Simulation summary

reaction HCOOH* → HCO* + OH* on Ru(0001) precovered with 1.3 dmbd per nm², 1.59 nm² cell, dmbd: 2,3-dimethylbutadiene
functional: rev-vdW-DF2
remark: this method missed its lab check on clean surfaces' barriers
activation energy from the adsorbed reactant: 0.20 eV